Q: What does optB88-vdW//rev-vdW-DF2 give for the reaction Mo(C6H6)2* + O* → Mo(C6H6)* + cyclo[CH(O)CHCHCHCHCH]* on Mo(111) (remark: this method puts whole depositions too far uphill)?
A: The reaction energy (each species adsorbed separately) is -2.92 eV.

Task: estimate the r²SCAN with a full core hole result for an O atom (neighbours Ga at 1.83 Å (which has 5 O), Zn at 1.92 Å (4 O), Zn at 1.93 Å (3 O); 2.93 Å from the defect) at an O vacancy (charge 0; the missing O was bonded to 1 Ga and 3 Zn; nearest metals Zn at 1.4 Å, Zn at 1.8 Å, Zn at 1.8 Å, Ga at 3.2 Å and Zn at 3.2 Å) in a-GaZnO (Ga:Zn = 1:2) (remark: such values missed their lab check; a learned potential made the glass; includes a lasting rearrangement of the glass).
Answer: shift of the onset of the O K-edge absorption (relative to the same atom without the defect) 0.42 eV and shift of the centroid of the O K-edge absorption (relative to the same atom without the defect) 0.02 eV

Q: What does r²SCAN+rVV10//rev-vdW-DF2 give for the reaction Al(C2H5)I* → AlI* + C2H5* on Al/Cu-terminated θ-CuAl2(101) (remark: this method puts whole depositions too far uphill)?
A: The reaction energy (each species adsorbed separately) is 0.04 eV.

Task: estimate the result of a mean-field microkinetic model on rev-vdW-DF2 (worse than guessing on published processes) for thermal-mode ALD of Ti₅Si₃, step 1 TiI₄, step 2 SiCl₄, step 3 H₂, on the Ti₅Si₃(0001) growth surface with both Si and Ti in the terminating layer (doses: 10 Pa for 2 s then 100 Pa for 10 s then 100 Pa for 10 s, with 5 s purges) (remark: this model missed its lab check; some by-products' volatility is assumed; no growth of Ti5Si3; that may be false, as this functional puts deposition too far uphill).
Answer: net Si growth per cycle (200 °C) -0.060 atoms/nm² and net Ti growth per cycle (200 °C) -0.10 atoms/nm²

Task: estimate the RPBE ΔSCF on r²SCAN+rVV10 geometries result for a C atom (bonded to O and 2 C; one of 3 alike) of intact adsorbed Ru(acac)3 on bare Ru(0001) (coverage 0.63 per nm²) (remark: not checked against measurements; partly dissociated, with a bond stretched by over 18%).
Answer: core-level C 1s binding-energy shift (relative to C bonded to 4 H in gaseous CH4, after adding the adsorbate-free surface's work function) -0.15 eV

Task: estimate the r2SCAN result for interstitial F in tetragonal molybdenum disilicide (MoSi₂) (space group No. 139) (energetically preferred site, F with 1 Si and 1 Mo neighbors) (remark: rough, from a coarse k-mesh).
Answer: relaxation volume 16.2 Å³

Q: What does r²SCAN+rVV10 give for cation-anion co-doped ZrO₂ (Y on 3.12% of metal sites, H on 1.56% of anion sites) in the antipolar orthorhombic Pbca phase (relaxed lattice parameters and positions (zero stress), one Zr₃₁YO₆₃H SQS, no configurational averaging)?
A: The effective coordination number of H is 3.0 and the mean bond length of H is 2.168 Å.

Q: What does DD-PBE0 on HSE06 geometries give for a pair made of an Al-for-La substitution and a F-for-O substitution in A-type lanthanum oxide (charge 0, spin 1/2, on the O site with 6 La at a mean 2.73 Å, about C1 symmetry, nucleus: Al with 4 O at 1.79 to 1.81 Å, part of the defect, 3.95 Å from the atom with the most spin) (remark: the cell is far too small for this state; the isotropic part lacks core polarization)?
A: The isotropic ²⁷Al hyperfine coupling a is 15.4 MHz and the axial ²⁷Al hyperfine coupling b (A∥ = a + 2b) is 0.36 MHz.

Q: What does r2SCAN give for interstitial Ni in monoclinic hafnium oxide (space group No. 14) (net spin moment: 0 μB for charge 0, 1 μB for charge -1) (remark: one charge is never the lowest (negative U); one charge would lose its carrier to a band)?
A: The mass-weighted displacement ΔQ between the charge states (0/-1) is 2.58 amu^½ Å and the largest displacement of an atom between the charge states (0/-1) is 0.19 Å.

Task: estimate the LAK on r²SCAN geometries result for an O atom (bonded to 4 In; 2.63 Å from the defect) at interstitial H (charge -1; as a hydroxyl; nearest metals Ga at 2.5 Å, Ga at 2.6 Å, In at 2.7 Å, In at 3.2 Å and Ga at 3.2 Å) in a-InGaO (In:Ga = 1:2) (remark: such values missed their lab check; a learned potential made the glass; metals trap two of the electrons, and in HSE06 such forms are almost never as stable as charge +1).
Answer: quadrupole coupling C_Q of ¹⁷O -3.00 MHz

Q: What does optB88-vdW//rev-vdW-DF2 give for the reaction Si₃H₈* → SiH₃SiH₂SiH₂* + H* on Si-terminated Mo₃Si(110) precovered with 3.7 N(CH₃)₂ per nm² (slab area 1.35 × 10⁻¹⁴ cm² per cell) (remark: the same calculation in rev-vdW-DF2 missed its lab check on clean surfaces' barriers; the layer rearranges into a higher form than its reference, and a lower one may exist; an adsorbate has partly split; the search may have missed a lower arrangement of the layer)?
A: The activation barrier from the adsorbed reactant is 0.32 eV.

Task: estimate the HSE06 result for N on O's site near the interface of amorphous Al2O3 on ZnO(11-20) (2.3 Å into the ZnO from interface 1) (remark: one site in one model; shallow levels aren't counted; a more oxidized form may be more stable).
Answer: stable charge with the Fermi level at the VBM of ZnO 3 e and stable charge with the Fermi level at the CBM of ZnO -1 e

Task: estimate the HSE06 on r²SCAN geometries result for an O atom (bonded to 2 In and 1 Zn; 3.94 Å from the defect) at interstitial H (charge +1; as a hydroxyl; nearest metals In at 2.7 Å, In at 2.8 Å, Zn at 2.8 Å, In at 2.9 Å and In at 3.1 Å) in a-InZnO (In:Zn = 2:1) (remark: such values missed their lab check; a learned potential made the glass).
Answer: quadrupole coupling C_Q of ¹⁷O 4.50 MHz

Task: estimate the rev-vdW-DF2 result for the reaction C2H2* → 2 CH* on Al/Cu-terminated η2-CuAl(001) (axes b < c < a).
Answer: C-C distance in the transition state (breaking bond) 2.07 Å, magnitude of the transition state's imaginary frequency (rigid slab) 287 cm-1, net Bader charge on the adsorbate in the transition state -2.33 e and zero-point correction to the forward barrier -0.09 eV

Task: estimate the G0W0@r²SCAN + r²SCAN relaxation energies result for a W-for-Zr substitution in HZO (HfZrO₄) (space group No. 2) (ordered phase of the alloy) (remark: spin-orbit coupling matters here, and is left out; less sure for a partly filled d or f shell; a charge may not be stable; an unsure finite-size correction; the carriers may be the host's own; the host's gap may be too narrow; not converged with the cell's size; not checked against measurements).
Answer: transition level above valence band (-3/-4) 5.44 eV

Task: estimate the r2SCAN result for a pair made of a Cd-for-Ga substitution and a Ga monovacancy in hexagonal gallium nitride (net spin moment: 1 μB for charge +1, 0 μB for charge 0) (remark: the same atoms are lower as another defect; such values missed their lab check).
Answer: relaxation energy (charge +1, from the geometry of charge 0) 0.38 eV, Huang Rhys factor (charge +1, from the geometry of charge 0) 9.6, effective phonon energy (charge +1, along the +1/0 configuration coordinate) 29 meV, relaxation energy (charge 0, from the geometry of charge +1) 0.51 eV, Huang Rhys factor (charge 0, from the geometry of charge +1) 12 and effective phonon energy (charge 0, along the +1/0 configuration coordinate) 35 meV

Task: estimate the RPBE result for a 5-atom Mn cluster on Rh(111) (lowest form found, unreacted with the surface) (remark: the same calculation in r2SCAN+rVV10 missed its lab check).
Answer: binding energy per atom against isolated adatoms (positive if bound) 0.19 eV, energy to detach one atom as an isolated adatom 0.33 eV, binding energy per atom against free atoms (positive if bound) 3.25 eV and energy to split into adsorbed clusters of 3 and 2 atoms 0.41 eV

Q: What does LDA give for WS₂, 6 layers, stacking AbA BcB AbA BcB CaC BcB (site letters run upward through the stack, cations lowercase and anions uppercase) (remark: not checked against measurements; the LDA lacks long-range dispersion)?
A: The interlayer binding energy (per interface) is 12.10 meV/Å².

Task: estimate the r²SCAN-D4/SMD//B3LYP-D4 result for the Si(NH₂)₂(OH)-NHSiH₃ + HF reaction in water (Si–N bond breaking, silicon nitride cluster model) (6 extra explicit H2O, [etchant] = 1 M, associative pathway) (remark: this method missed its lab check).
Answer: Gibbs energy of the reactant complex relative to the separated reactants (25 °C) -15.3 kJ/mol, Gibbs energy of the first transition state relative to the separated reactants (Si-O forms, 25 °C) 9.9 kJ/mol, Gibbs energy of the first intermediate relative to the separated reactants (adduct, 25 °C) -8.6 kJ/mol, Gibbs energy of the second transition state relative to the separated reactants (H transfer, 25 °C) -12.1 kJ/mol, Gibbs energy of the second intermediate relative to the separated reactants (adduct, 25 °C) -17.2 kJ/mol and Gibbs energy of the third transition state relative to the separated reactants (H transfer, 25 °C) -14.0 kJ/mol

Task: estimate the r²SCAN+rVV10 with HSE06 band edges result for a K-for-In substitution in zincblende indium antimonide (space group No. 216) (remark: a further charge may be stable; this method missed its lab check).
Answer: only stable charge 0.00 e

Q: What does r2SCAN give for diffusion of the interstitial N along the coincidence interface of Al3Sc(111) with Ta-terminated WC-type TaN(0001) (1:4 heterointerface supercell, azimuthal angle 0°, misfit strain of -1.6% and -1.6% accommodated in TaN) (remark: this method missed its lab check; an idealized interface)?
A: The migration barrier (along [10-1]) is 1.32 eV, the migration barrier (along [-12-1]) is 1.32 eV, the migration barrier in the easiest direction minus the bulk's is 0.26 eV and the migration barrier in the easiest direction minus the bulk's, plus the segregation energy is -0.14 eV.

Q: What does HSE06 on r²SCAN geometries give for a Zn atom (bonded to 4 O; 3.82 Å from the defect) at interstitial H (charge -1; as a hydroxyl; nearest metals Zn at 2.3 Å, Zn at 2.5 Å, Zn at 2.8 Å, Zn at 3.0 Å and Zn at 3.4 Å) in a-GaZnO (Ga:Zn = 1:5) (remark: such values missed their lab check; a learned potential made the glass; metals trap two of the electrons, and in HSE06 such forms are almost never as stable as charge +1; includes a lasting rearrangement of the glass)?
A: The quadrupole coupling C_Q of ⁶⁷Zn is -19.6 MHz.

Q: What does ωB97M-V/SMD//B3LYP-D4 give for the aqueous cleavage of the Si-N bond of Si(NHSiH3)2(NH2)-NHSiH3 (a cluster model of silicon nitride) by acid hydrolysis with H3O⁺ (3 further explicit waters, etchant at 1 mol/L, associative path) (remark: this method missed its lab check)?
A: The electronic energy of the third transition state relative to the separated reactants (2 H transfers) is -66.9 kJ/mol.

Task: estimate the B3LYP-D4/C-PCM result for the second intermediate in the aqueous cleavage of the Si-O bond of Si(OSiH3)F2-OSiH3 (a cluster model of SiO2) by H3PO4 (3 further explicit waters, etchant at 1 mol/L, associative path; at this point: adduct).
Answer: Si-O distance (bond to the leaving group) 1.635 Å